{"compound": "calcium-zirconium-titanium-phosphorus glass (59 at.% Ca, 20 at.% Zr, 16 at.% Ti and 5 at.% P)", "method": "r2SCAN meta-GGA", "remark": "a learned potential made the glass; the alloy has partly unmixed; this method failed its lab check", "total thermal conductivity λ at T = 600 K [W/mK]": 9.42}